DFT results

crystal & space group & system & method & remark & result \\
\hline
4-atom Ta cluster on the bare GaN(10-10) surface & - & lowest-energy geometry found, no chemical reaction with the support & HSE06+D3(BJ)//r2SCAN+rVV10 & the same calculation in r2SCAN+rVV10 missed its lab check; the intact adatom is only metastable; rests on an intact structure that is metastable against reacting with the surface; the flat form isn't level & binding energy per atom against isolated adatoms (positive if bound) 0.47 eV \\
Cu & Fm-3m, no. 225 & substitutional-interstitial Ir-O pair (Ir on the Cu site), supercell of 108 sites, pair distance 4.07 Å, 1 shared host neighbour, O with 6 neighbouring Cu & r²SCAN & - & shortest O-Cu distance 1.95 Å \\
rutile GeO2 & P42/mnm & Fe on Ge's site, charge +1, spin 3/2, about D2h symmetry, nucleus: Ge with 6 O at 1.86 to 1.90 Å, 2.89 Å from the atom with the most spin, mean of 2 alike & DD-PBE0 on HSE06 geometries & - & quadrupole coupling eQVzz/h of ⁷³Ge 14.2 MHz; net spin on the atom (in its Voronoi cell) 0.007 electrons \\
single oxygen vacancy co-decorated with H and F near the amorphous Al2O3/amorphous SiO2 heterointerface & - & 0.6 angstroms inside the Al2O3 (amorphous) from interface 1 & HSE & one site in one model; includes a wider rearrangement of the stack; not checked against measurements & passivation reaction energy (negative if exothermic) exchanging atoms with H2 molecules and F2 molecules (Fermi level at mid-gap of amorphous Al2O3) -5.38 eV; passivation reaction energy (negative if exothermic) from HF (Fermi level at mid-gap of amorphous Al2O3) -2.47 eV \\
Al2O3(1-102) (α phase, hydroxylated, terminal OH: 4.1 nm⁻², bridging OH: 4.1 nm⁻²) & - & N atom (bonded to 2 C, and to Al of the surface) of intact adsorbed pyridine, coverage 0.82 × 10¹⁴ cm⁻² & PBEsol ΔSCF on r2SCAN+rVV10 geometries & - & core-level N 1s binding energy (from the vacuum level of the adsorbate-free surface, calibrated to one measured line) 404.67 eV \\
RuF5* on CsCl-structured RuSi(110), Ru/Si-terminated, precovered with 10.3 F nm⁻² & - & slab cell with a surface area of 0.97 nm² & rev-vdW-DF2 & the surface itself rearranges; the layer rearranges into a lower form than its reference; an adsorbed state may be short-lived; the layer has a lower arrangement that the search missed; the search may have missed a lower arrangement of the layer; may include a further rebuilding of the surface; the layer is metastable & net Bader charge on the adsorbate -1.91 e; work function change on adsorption 0.35 eV; highest harmonic wavenumber of the adsorbate 610 cm-1 \\
m-HfO2 & - & complex of Hf-site Si and Hf-site Si (Si(Hf)–Si(Hf)), most favourable atomic arrangement for each defect charge & DD-r2SCAN & not checked against measurements & transition level above valence band (+1/0) 1.32 eV; pressure coefficient of the transition level's height above the valence band (+1/0) 4 meV/GPa; pressure coefficient of the transition level's depth below the conduction band (+1/0) 4 meV/GPa \\
hafnium nitride (HfN) & Fm-3m, no. 225 & - & RPBE on rescaled r2SCAN geometries & not checked against measurements & bulk ballistic conductance per area at 300 K (along [110]) 1.13 ×10¹⁵ S/m² \\
a free-standing (100) film of 6 cation layers cut from non-polar orthorhombic (Pbcn) Hf0.5Zr0.5O2 & - & indexed on a 4.9 × 5.7 × 5.2 Å cell, Hf and Zr in alternate planes, bare & r2SCAN on r2SCAN+rVV10 geometries & not checked against measurements; it may have no barrier to the lower form; only metastable & surface energy (mean of both faces) 2.04 J/m²; energy relative to the bulk monoclinic (P21/c) phase 735.3 meV per cation; magnitude of the difference between its faces' vacuum levels 0.00 eV \\
H-occupied O vacancy in amorphous Sn-Zn oxide with Sn:Zn = 2:1 & - & site mean & HSE06 (relaxed in HSE06) & a learned potential made the glass; not checked against measurements; in r2SCAN it would probably ionise first at some sites & lowest single-hop barrier (charge +1, from H on metal to a hydroxyl) 1.08 eV \\
polar orthorhombic (Pca21) HfO2 with In on 6.25% of the cation sites and compensating vacancies on 1.56% of the O sites & - & (111) film at -2% biaxial strain, one quasi-random Hf30In2O63 cell, uniform polarization reversal through the tetragonal structure & r²SCAN & the same calculation in r2SCAN+rVV10 missed its lab check; the tetragonal structure is distorted; real films switch at far lower fields & intrinsic coercive field from the path's steepest slope (forward) 12.6 MV/cm; intrinsic coercive field from the path's steepest slope (backward) 9.7 MV/cm \\
product complex of the gas-phase protolysis TaH3Cp2 + N2H4 → TaH3(NH2NH)Cp + CpH & - & in the singlet electronic state & ωB97M-V//ωB97X-D3(BJ) & not checked against measurements & enthalpy at 298 K relative to the separated reactants 65.1 kJ/mol \\
O2(ads) → 2 O(ads) on Cp-covered Ir(111) (1.2 Cp nm⁻²) & - & slab cell with a surface area of 1.61 nm² & optB88-vdW//rev-vdW-DF2 & the same calculation in rev-vdW-DF2 missed its lab check on clean surfaces' barriers & activation barrier from the adsorbed reactant 0.08 eV; reverse activation barrier from the separately adsorbed products 2.34 eV \\
hexagonal BN & - & complex of N-site O and an interstitial H atom (O(N)–H(i)), at the measured lattice, charge +1, spin 1/2, about Cs symmetry, nucleus: N with 3 B at 1.46 Å, 1.81 Å from the atom with the most spin & HSE & - & isotropic ¹⁴N hyperfine coupling a 21.1 MHz; axial ¹⁴N hyperfine coupling b (A∥ = a + 2b) 9.07 MHz; quadrupole coupling eQVzz/h of ¹⁴N 0.90 MHz; field-gradient asymmetry η 0.04; net spin on the atom (in its Voronoi cell) 0.163 electrons; net s spin on the atom (in its PAW sphere) 0.009 electrons \\
free-standing (010) slab of polar orthorhombic (Pca21) ZrO2 with 6 cation layers & - & c is the polar axis, 2×1 in-plane supercell, bare, 1 Si on Zr sites per 54 Å² cell, in the outermost cation layer & r2SCAN+rVV10 & not checked against measurements & solution energy (taking up α-cristobalite and giving off monoclinic ZrO2) -0.218 eV per Si; change on doping in the vacuum-level step (face near the dopants minus far face) -0.12 eV \\
dissociation of adsorbed Ni(CO) into adsorbed Ni and adsorbed CO on Si-terminated NiSi2(111) precovered with 10.4 Si atoms/nm² & - & slab cell with a surface area of 1.15 nm² & RPBE//rev-vdW-DF2 & the surface itself rearranges; it binds differently on the clean surface; the clean surface's value is doubtful & energy of the transition state less that on the clean surface, both relative to the gas 0.55 eV \\